First-principles data

At the r²SCAN+D4 level, the (110) surface of CuIn3 (space group P21/m) (10.6 Å film) shows a workfunction of 4.01 eV. At the LDA level, the TiTaWAl(110) surface (space group P4mm) (6.9 Å film) shows a workfunction of 4.95 eV. According to MS-B86bl, the MgAg8Sn2(110) surface (space group C2/m) (7.9 Å film) has a workfunction of 4.05 eV. At the HSE06 level, the (101) surface of La5Ag4Cu (space group P4/mmm) (14.5 Å film) shows a workfunction of 3.13 eV. At the PBEsol level, the MgNbZn2(110) surface (space group P4/mmm) (6.2 Å film) shows a workfunction of 3.93 eV. According to PBEsol, the (100) surface of Au4Ag5In (space group C2/m) (14.5 Å film) (remark: doubtful: the k-mesh, or the interpolation on it, may be too coarse) has a workfunction of 4.58 eV. According to rVV10, a 2D form of TaPtS2Se2 (space group Cm) (1 layer) (remark: doubtful) has a workfunction of 4.95 eV. At the r²SCAN+D3(BJ) level, a 2D form of MoReS4 (space group Pc) (1 layer) shows a workfunction of 4.52 eV. According to optB88-vdW, the ZrTi4(100) surface (space group I4/m) (13.1 Å film) has a workfunction of 2.99 eV. At the PBEsol level, the (11-20) surface of BaRhZn2 (space group R3m) (8.7 Å film) shows a workfunction of 3.08 eV. At the r2SCAN level, the (101) surface of Ti2Co2Pd (space group P4/mbm) (7.9 Å film) shows a workfunction of 3.92 eV. According to r²SCAN+rVV10, the Sr4Mg3Ag(110) surface (space group P4/mmm) (8.6 Å film) has a workfunction of 2.87 eV. According to v2-sregTM, the MnCo(100) surface (space group Pmma) (7.8 Å film) has a workfunction of 5.33 eV. According to r2SCAN, the Sc3Ir2Co(010) surface (space group Cmmm) (6.7 Å film) has a workfunction of 4.16 eV. At the MS0 level, the LaIr2GeP(100) surface (space group P4/nmm) (8.3 Å film) shows a workfunction of 3.91 eV. According to LDA, the YAsTe(001) surface (space group Pnma) (8.0 Å film) has a workfunction of 5.04 eV. According to HSE06, a (110)-cut slab of CoPtCuAl5 (about 8 Å thick, with In for the outermost Al) has a workfunction of 4.27 eV. At the r2SCAN level, the (001) surface of Au4Cu2Zn3 (space group C2/m) (5.9 Å film) shows a workfunction of 4.66 eV. At the HSE06 level, the (001) surface of Ta5Sb4 (space group I4/m) (5.3 Å film) shows a workfunction of 4.59 eV. According to SCAN+rVV10, a 2D form of LaBr2 (lanthanum dibromide) has a workfunction of 4.08 eV. According to r2SCAN, the (110) surface of TaNbW2 (space group P4/mmm) (11.3 Å film) has a workfunction of 4.76 eV. At the HSE06 level, the (001) surface of RhAg8 (space group I4/mmm) (6.1 Å film) shows a workfunction of 4.22 eV. According to r2SCAN, the Ti6Ru5Ir(001) surface (space group Immm) (12.9 Å film) has a workfunction of 4.55 eV. At the MS-B86bl level, the Zn2ZrGe2(001) surface (space group Cmcm) (7.6 Å film) shows a workfunction of 4.43 eV. According to HSE06, the (100) surface of RuPt4Pd3 (space group I4/mmm) (3.9 Å film) has a workfunction of 5.41 eV. At the HSE06 level, the ZrIrCoZn(110) surface (space group F-43m) (4.3 Å film) shows a workfunction of 3.95 eV. According to HSE06, the Fe3Co2Pt4Ni(110) surface (space group Pmm2) (4.3 Å film) has a workfunction of 4.73 eV. According to r2SCAN, the Ta3W2Mo3(100) surface (space group Immm) (6.4 Å film) (remark: doubtful: the cells may differ in a second way, such as a distortion that only some of them made, so their differences needn't come from the stated change) has a workfunction of 3.96 eV. According to LDA, the Nb2Co2GaSb(110) surface (space group I-42d) (6.1 Å film) has a workfunction of 4.11 eV. At the HSE06 level, the TaNb2W3(110) surface (space group P4/mmm) (4.5 Å film) shows a workfunction of 4.62 eV. At the HSE06 level, the MnFe4(0001) surface (space group R-3m) (12.1 Å film) (remark: doubtful) shows a workfunction of 3.74 eV. At the optPBE-vdW level, the Y2Cr2CSi2(100) surface (space group C2/m) (8.5 Å film) shows a workfunction of 3.82 eV.